Relaxed structures from a DFT study of the reaction N-Zr(NEtMe)3* + N2H4 → N-Zr(NEtMe)2(NHNH2)* + HNEtMe (co-reactant's ligand exchange; following N-H* + Zr(NEtMe)4 → N-Zr(NEtMe)3* + HNEtMe; the grafted Zr is bonded to one NH and one NH2 of the surface) on β-Si3N4(0001) with 6.0 NH2 and 6.0 NH per nm²

They can include metastable forms, forms that only their symmetry keeps from distorting, and reference structures, such as a clean host or a free molecule. Many lattices were held, and may come from another functional. Learned potentials proposed many of the starting structures, and made any amorphous part.

A slab (6 C, 63 H, 73 N, 45 Si and 1 Zr atoms), relaxed in r2SCAN+rVV10 with the first 60 atoms held:
188
Lattice="13.1581 0 0 -6.5791 11.3953 0 0 0 27.5" pbc="T T F"
H 10.907 0.976 6
H 6.859 1.361 6
H 1.971 1.461 6
H 4.328 4.775 6
H 0.28 5.159 6
H 8.55 5.26 6
H -2.251 8.573 6
H 6.859 8.958 6
H 1.971 9.058 6
H 4.546 1.866 6.36
H -0.657 2.727 6.36
H 9.268 3.005 6.359
H -2.033 5.664 6.36
H 5.922 6.525 6.36
H 2.69 6.803 6.359
H 4.546 9.463 6.36
H -0.657 10.323 6.36
H -3.89 10.602 6.359
N 8.772 0 7.197
Si 10.487 0.212 7.197
Si 7.731 1.378 7.197
Si 1.52 2.207 7.197
N -0.203 2.392 7.197
N 4.609 2.426 7.197
N 8.752 2.779 7.197
N 2.193 3.798 7.197
Si 3.908 4.011 7.197
Si 1.152 5.177 7.197
Si 8.099 6.006 7.197
N -1.97 6.225 7.197
N 6.376 6.19 7.197
N 2.173 6.577 7.197
N -4.386 7.597 7.197
Si -2.672 7.809 7.197
Si 7.731 8.975 7.197
Si 1.52 9.804 7.197
N -0.203 9.989 7.197
N 4.609 10.023 7.197
N -4.406 10.375 7.197
N 4.386 0 8.649
N 10.985 1.02 8.649
N 1.97 1.372 8.649
N 6.782 1.406 8.649
Si 5.059 1.591 8.649
Si -1.152 2.42 8.649
Si 9.251 3.586 8.649
N -2.193 3.798 8.649
N 4.406 4.818 8.649
N 0.203 5.205 8.649
N 8.549 5.171 8.649
Si -1.52 5.39 8.649
Si 5.427 6.218 8.649
Si 2.672 7.384 8.649
N 4.386 7.597 8.649
N -2.173 8.617 8.649
N 1.97 8.969 8.649
N 6.782 9.003 8.649
Si 5.059 9.188 8.649
Si -1.152 10.017 8.649
Si -3.908 11.183 8.649
N 8.771 -0.001 10.124
Si 10.491 0.196 10.097
Si 7.74 1.389 10.098
Si 1.508 2.211 10.097
N -0.216 2.389 10.088
N 4.616 2.413 10.098
N 8.757 2.794 10.094
N 2.194 3.8 10.137
Si 3.914 4.001 10.104
Si 1.158 5.191 10.106
Si 8.085 6.009 10.101
N -1.959 6.213 10.096
N 6.359 6.19 10.094
N 2.182 6.59 10.095
N -4.386 7.599 10.13
Si -2.664 7.798 10.103
Si 7.738 8.989 10.103
Si 1.505 9.804 10.1
N -0.22 9.989 10.095
N 4.619 10.009 10.095
N -4.399 10.394 10.1
N 10.984 1.003 11.545
Si -1.177 2.409 11.535
N 1.961 1.383 11.556
N 6.796 1.412 11.552
Si 5.077 1.585 11.556
Si 9.244 3.609 11.553
N -2.195 3.803 11.641
N 4.406 4.805 11.557
N 0.22 5.212 11.558
N 8.533 5.182 11.555
Si -1.497 5.39 11.56
Si 5.417 6.209 11.558
Si 2.664 7.399 11.559
N -2.171 8.603 11.557
N 1.955 8.974 11.551
N 6.799 9.021 11.559
Si 5.078 9.184 11.558
Si -1.161 10.003 11.557
Si -3.911 11.199 11.563
N 4.387 -0.001 11.654
N 4.385 7.598 11.651
N -0.174 2.41 12.91
N 4.571 2.464 12.933
N 8.752 2.731 12.933
N 6.43 6.231 12.934
N -2.003 6.258 12.942
N 2.158 6.531 12.942
N -0.152 10.012 12.936
N 4.574 10.055 12.939
Si 10.486 0.23 13.014
Si 7.738 1.358 13.003
Si 1.515 2.226 12.994
Si 3.91 4.04 13.031
Si 8.125 6.019 13.018
Si -2.673 7.828 13.025
Si 7.725 8.973 13.026
Si 1.543 9.804 13.014
N -4.421 10.353 12.959
Si 1.121 5.176 13.051
N 2.199 3.8 13.211
N -4.38 7.611 13.181
N 2.2 11.392 13.166
H 9.515 2.674 13.61
H -0.54 3.077 13.591
H -2.39 5.629 13.645
H 2.906 6.497 13.636
H 6.095 6.921 13.608
H 4.152 9.424 13.622
H -0.505 10.667 13.633
H 4.412 1.868 13.739
H -3.676 10.314 13.656
N 10.88 1.137 14.422
N 6.745 1.308 14.424
N 4.354 4.939 14.424
N 8.688 5.184 14.423
N -2.236 8.733 14.433
N 6.723 8.885 14.43
N 2.114 8.982 14.42
H 8.389 4.226 14.548
N 0.261 4.999 14.505
H 5.32 5.216 14.525
N 1.76 1.55 14.586
H 6.19 2.137 14.584
H 1.775 8.044 14.587
H -1.249 8.903 14.58
H 6.048 9.623 14.58
H 1.329 0.636 14.702
H 11.825 1.402 14.665
H -0.45 5.689 14.719
H 2.721 1.51 14.955
H 10.364 0.857 15.246
H 7.259 1.059 15.261
H 3.928 4.617 15.293
H 8.624 5.711 15.284
H -2.675 8.402 15.283
H 7.213 8.649 15.283
H 2.084 9.536 15.266
Zr 1.079 3.628 15.93
H 4.916 2.736 15.995
N 4.042 2.247 16.189
H 2.134 6.324 16.227
H -1.769 4.034 16.527
H -0.069 7.401 16.493
N 3.054 3.184 16.642
N -0.408 2.453 16.764
H 10.631 2.459 16.78
H 0.582 0.628 16.852
H 4.244 1.566 16.919
H 11.993 0.516 17.058
C -1.674 3.091 17.075
C 1.662 6.324 17.22
H 1.186 8.449 17.185
C -0.277 1.121 17.324
C 0.674 7.488 17.293
H 3.383 3.681 17.468
N 1.04 5.031 17.459
H 2.482 6.493 17.943
H -1.791 3.324 18.145
H 0.144 7.5 18.249
C -0.083 1.074 18.839
C 0.792 4.802 18.863
H 0.291 3.844 19.007
H 0.846 1.577 19.119
H 13.125 0.038 19.188
H 0.159 5.581 19.316
H 12.25 1.56 19.367
H 1.731 4.78 19.447

A slab (6 C, 63 H, 73 N, 45 Si and 1 Zr atoms), relaxed in r2SCAN+rVV10 with the first 60 atoms held:
188
Lattice="13.1581 0 0 -6.5791 11.3953 0 0 0 27.5" pbc="T T F"
H 10.907 0.976 6
H 6.859 1.361 6
H 1.971 1.461 6
H 4.328 4.775 6
H 0.28 5.159 6
H 8.55 5.26 6
H -2.251 8.573 6
H 6.859 8.958 6
H 1.971 9.058 6
H 4.546 1.866 6.36
H -0.657 2.727 6.36
H 9.268 3.005 6.359
H -2.033 5.664 6.36
H 5.922 6.525 6.36
H 2.69 6.803 6.359
H 4.546 9.463 6.36
H -0.657 10.323 6.36
H -3.89 10.602 6.359
N 8.772 0 7.197
Si 10.487 0.212 7.197
Si 7.731 1.378 7.197
Si 1.52 2.207 7.197
N -0.203 2.392 7.197
N 4.609 2.426 7.197
N 8.752 2.779 7.197
N 2.193 3.798 7.197
Si 3.908 4.011 7.197
Si 1.152 5.177 7.197
Si 8.099 6.006 7.197
N -1.97 6.225 7.197
N 6.376 6.19 7.197
N 2.173 6.577 7.197
N -4.386 7.597 7.197
Si -2.672 7.809 7.197
Si 7.731 8.975 7.197
Si 1.52 9.804 7.197
N -0.203 9.989 7.197
N 4.609 10.023 7.197
N -4.406 10.375 7.197
N 4.386 0 8.649
N 10.985 1.02 8.649
N 1.97 1.372 8.649
N 6.782 1.406 8.649
Si 5.059 1.591 8.649
Si -1.152 2.42 8.649
Si 9.251 3.586 8.649
N -2.193 3.798 8.649
N 4.406 4.818 8.649
N 0.203 5.205 8.649
N 8.549 5.171 8.649
Si -1.52 5.39 8.649
Si 5.427 6.218 8.649
Si 2.672 7.384 8.649
N 4.386 7.597 8.649
N -2.173 8.617 8.649
N 1.97 8.969 8.649
N 6.782 9.003 8.649
Si 5.059 9.188 8.649
Si -1.152 10.017 8.649
Si -3.908 11.183 8.649
Si 10.491 0.196 10.097
Si 7.74 1.389 10.098
Si 1.509 2.212 10.096
N -0.216 2.389 10.087
N 4.616 2.413 10.098
N 8.757 2.794 10.094
N 2.194 3.8 10.137
Si 3.914 4.001 10.103
Si 1.158 5.191 10.106
Si 8.085 6.009 10.101
N -1.959 6.213 10.097
N 6.359 6.191 10.094
N 2.182 6.591 10.095
N -4.386 7.599 10.131
Si -2.664 7.797 10.103
Si 7.738 8.989 10.104
Si 1.505 9.804 10.1
N -0.22 9.989 10.095
N 4.619 10.008 10.095
N -4.399 10.393 10.099
N 2.192 11.394 10.124
N 10.984 1.003 11.544
Si -1.176 2.409 11.534
N 1.964 1.383 11.552
N 6.797 1.411 11.551
Si 5.078 1.585 11.556
Si 9.244 3.609 11.553
N -2.195 3.802 11.642
N 4.407 4.805 11.556
N 0.22 5.211 11.559
N 8.533 5.182 11.556
Si -1.497 5.389 11.561
Si 5.417 6.21 11.557
Si 2.663 7.398 11.561
N -2.17 8.603 11.557
N 1.954 8.973 11.552
N 6.799 9.022 11.56
Si 5.077 9.184 11.558
Si -1.161 10.004 11.557
Si -3.909 11.199 11.562
N 4.388 0 11.654
N 4.384 7.598 11.651
N -0.172 2.407 12.909
N 4.575 2.465 12.932
N 8.752 2.731 12.933
N 6.43 6.234 12.933
N -2.003 6.257 12.943
N 2.155 6.531 12.945
N -0.153 10.013 12.937
N 4.573 10.054 12.938
Si 10.485 0.229 13.012
Si 7.738 1.359 13.003
Si 1.518 2.225 12.989
Si 3.912 4.04 13.03
Si 8.124 6.02 13.018
Si -2.672 7.828 13.025
Si 7.726 8.974 13.027
Si 1.542 9.804 13.015
N -4.418 10.354 12.958
Si 1.121 5.172 13.052
N 2.202 3.799 13.206
N -4.379 7.611 13.182
N 2.2 11.392 13.166
H 9.516 2.673 13.609
H -0.534 3.078 13.587
H -2.395 5.627 13.644
H 2.905 6.494 13.638
H 6.094 6.923 13.608
H 4.15 9.423 13.621
H -0.505 10.67 13.633
H 4.419 1.871 13.74
H -3.671 10.313 13.653
N 10.88 1.137 14.419
N 6.747 1.307 14.426
N 4.354 4.942 14.422
N 8.686 5.185 14.422
N -2.236 8.733 14.434
N 6.724 8.893 14.433
N 2.111 8.982 14.423
H 8.389 4.226 14.547
N 0.262 4.982 14.506
H 5.32 5.218 14.526
N 1.769 1.545 14.578
H 6.193 2.137 14.59
H 1.774 8.043 14.587
H -1.249 8.9 14.583
H 6.048 9.632 14.572
H 1.341 0.63 14.689
H 11.828 1.397 14.658
H -0.459 5.66 14.72
H 2.732 1.504 14.941
H 10.368 0.853 15.243
H 7.262 1.054 15.261
H 3.927 4.619 15.291
H 8.622 5.711 15.284
H -2.675 8.396 15.283
H 7.217 8.676 15.29
H 2.082 9.534 15.27
Zr 1.084 3.607 15.93
H 4.928 2.733 16.001
N 4.052 2.244 16.182
H 2.078 6.337 16.236
H -0.183 7.308 16.448
N 3.062 3.18 16.635
H -1.707 4.025 16.635
H 10.655 2.451 16.722
H 0.593 0.567 16.787
N -0.382 2.403 16.762
H 4.246 1.556 16.909
H 12.008 0.465 17.015
C -1.645 3.033 17.095
H 1.011 8.427 17.132
C 1.585 6.327 17.218
C -0.254 1.055 17.283
C 0.544 7.445 17.255
H 3.384 3.67 17.467
N 1.017 5.009 17.459
H 2.379 6.54 17.958
H -1.785 3.171 18.178
H 0.002 7.452 18.204
C -0.04 0.966 18.794
C 0.734 4.788 18.857
H 0.316 3.791 19.005
H 0.897 1.454 19.075
H 6.588 11.315 19.112
H 12.305 1.442 19.348
H 0.016 5.514 19.268
H 1.647 4.863 19.476

A slab (6 C, 63 H, 73 N, 45 Si and 1 Zr atoms), relaxed in r2SCAN+rVV10 with the first 60 atoms held:
188
Lattice="13.1581 0 0 -6.5791 11.3953 0 0 0 27.5" pbc="T T F"
H 10.907 0.976 6
H 6.859 1.361 6
H 1.971 1.461 6
H 4.328 4.775 6
H 0.28 5.159 6
H 8.55 5.26 6
H -2.251 8.573 6
H 6.859 8.958 6
H 1.971 9.058 6
H 4.546 1.866 6.36
H -0.657 2.727 6.36
H 9.268 3.005 6.359
H -2.033 5.664 6.36
H 5.922 6.525 6.36
H 2.69 6.803 6.359
H 4.546 9.463 6.36
H -0.657 10.323 6.36
H -3.89 10.602 6.359
N 8.772 0 7.197
Si 10.487 0.212 7.197
Si 7.731 1.378 7.197
Si 1.52 2.207 7.197
N -0.203 2.392 7.197
N 4.609 2.426 7.197
N 8.752 2.779 7.197
N 2.193 3.798 7.197
Si 3.908 4.011 7.197
Si 1.152 5.177 7.197
Si 8.099 6.006 7.197
N -1.97 6.225 7.197
N 6.376 6.19 7.197
N 2.173 6.577 7.197
N -4.386 7.597 7.197
Si -2.672 7.809 7.197
Si 7.731 8.975 7.197
Si 1.52 9.804 7.197
N -0.203 9.989 7.197
N 4.609 10.023 7.197
N -4.406 10.375 7.197
N 4.386 0 8.649
N 10.985 1.02 8.649
N 1.97 1.372 8.649
N 6.782 1.406 8.649
Si 5.059 1.591 8.649
Si -1.152 2.42 8.649
Si 9.251 3.586 8.649
N -2.193 3.798 8.649
N 4.406 4.818 8.649
N 0.203 5.205 8.649
N 8.549 5.171 8.649
Si -1.52 5.39 8.649
Si 5.427 6.218 8.649
Si 2.672 7.384 8.649
N 4.386 7.597 8.649
N -2.173 8.617 8.649
N 1.97 8.969 8.649
N 6.782 9.003 8.649
Si 5.059 9.188 8.649
Si -1.152 10.017 8.649
Si -3.908 11.183 8.649
Si 10.493 0.198 10.099
Si 7.742 1.389 10.099
Si 1.506 2.213 10.089
N -0.218 2.388 10.091
N 4.615 2.415 10.096
N 8.758 2.795 10.095
N 2.192 3.8 10.139
Si 3.912 4.003 10.103
Si 1.157 5.192 10.107
Si 8.083 6.009 10.102
N -1.958 6.212 10.097
N 6.357 6.189 10.096
N 2.181 6.592 10.096
N -4.387 7.599 10.129
Si -2.665 7.796 10.103
Si 7.736 8.988 10.104
Si 1.508 9.804 10.101
N -0.217 9.988 10.094
N 4.618 10.009 10.096
N -4.399 10.39 10.096
N 2.195 11.394 10.126
N 10.985 1.005 11.55
N 1.974 1.382 11.537
Si 5.083 1.582 11.545
Si -1.172 2.41 11.545
N 6.8 1.405 11.552
Si 9.245 3.611 11.555
N -2.194 3.803 11.648
N 4.395 4.808 11.556
N 0.222 5.208 11.558
N 8.535 5.184 11.555
Si -1.496 5.39 11.564
Si 5.413 6.208 11.56
Si 2.661 7.399 11.561
N -2.172 8.603 11.555
N 1.953 8.976 11.556
N 6.796 9.024 11.559
Si 5.075 9.187 11.561
Si -1.16 10 11.553
Si -3.904 11.194 11.555
N -2.187 11.392 11.647
N 4.382 7.599 11.658
N -0.159 2.411 12.918
N 4.584 2.467 12.915
N 8.742 2.738 12.935
N 6.429 6.227 12.933
N -2.002 6.262 12.942
N 2.146 6.528 12.941
N -0.155 10.01 12.936
N 4.566 10.06 12.941
N -4.415 10.351 12.95
Si 10.476 0.236 13.017
Si 7.732 1.366 13.013
Si 1.53 2.221 12.963
Si 3.923 4.037 13.04
Si 8.125 6.02 13.019
Si -2.675 7.83 13.024
Si 7.724 8.974 13.026
Si 1.539 9.805 13.021
Si 1.104 5.173 13.066
N 8.771 -0.001 13.176
N 2.209 3.797 13.235
N -4.382 7.613 13.179
H 9.501 2.687 13.618
H -0.468 3.131 13.582
H -2.388 5.633 13.647
H 6.092 6.91 13.614
H 4.152 9.425 13.625
H -3.665 10.299 13.64
H -0.533 10.636 13.644
H 2.853 6.572 13.671
H 4.678 1.912 13.756
N 10.879 1.163 14.41
N 6.749 1.341 14.447
N 8.691 5.194 14.425
N -2.245 8.745 14.431
N 6.723 8.895 14.429
N 2.096 8.976 14.428
N 1.811 1.506 14.541
N 4.413 4.794 14.482
N 0.253 4.928 14.498
H 11.825 1.467 14.588
H 8.392 4.239 14.567
H 5.342 5.177 14.566
H 1.745 8.044 14.599
H -1.256 8.876 14.599
H 6.04 9.625 14.576
H 1.255 0.669 14.698
H -0.508 5.558 14.718
H 2.768 1.255 14.771
H 6.373 2.232 14.751
H 3.748 5.185 15.146
H 7.213 0.9 15.232
H 10.397 0.912 15.262
H 8.64 5.728 15.283
H -2.71 8.432 15.275
H 7.194 8.645 15.289
H 2.149 9.516 15.281
H 4.426 2.476 15.652
Zr 1.435 3.627 15.862
H 1.77 6.337 16.179
H 10.79 3.265 16.509
H -1.424 4.761 16.505
N 2.152 5.474 16.549
H 4.244 1.049 16.701
C 4.197 2.154 16.671
H 11.999 1.112 16.848
N -0.29 3.036 16.848
C -1.519 3.787 16.988
N 2.929 2.701 17.087
H 0.566 1.177 17.202
H 5.036 2.519 17.295
C -0.386 1.689 17.391
N 3.246 5.837 17.423
H 3.829 5.004 17.473
H -1.79 3.967 18.038
H 2.874 5.944 18.367
C 2.79 2.697 18.534
H 2.051 0.66 18.744
H 1.849 3.199 18.792
C -0.707 1.607 18.883
H 3.79 0.823 19.022
H 3.595 3.299 19.002
H 11.445 1.974 19.097
H 12.501 0.568 19.222
C 2.821 1.307 19.172
H 0.001 2.193 19.472
H 2.649 1.374 20.251
